We ran r2SCAN on HSE06 geometries on B on Si's site next to Cl on C's site in 4H-SiC in P63mc (4H polytype, charge +1, spin 1/2, on the hexagonal site of C and the quasi-cubic site of Si, about C1 symmetry, nucleus: C with 4 Si at 1.83 to 1.91 Å, 1.83 Å from the atom with the most spin) (remark: in a test radical the isotropic part was over 25% off the all-electron value) and found that its isotropic ¹³C hyperfine coupling constant is 32.9 MHz and its axial component b of the carbon-13 hyperfine tensor (A∥ = a + 2b) is 1.61 MHz.
When the Be_C–Si_C center in cubic diamond (carbon) (charge -1, spin 1/2, about C3v symmetry, nucleus: C with 4 C at 1.52 to 1.55 Å, 2.66 Å from the atom with the most spin, mean of 3 alike) is calculated with PBEsol on HSE06 geometries, the isotropic ¹³C hyperfine coupling constant is 8.92 MHz, the axial component b of the carbon-13 hyperfine tensor (A∥ = a + 2b) is 1.78 MHz and the net unpaired spin inside the atomic Voronoi polyhedron is 0.013 electrons.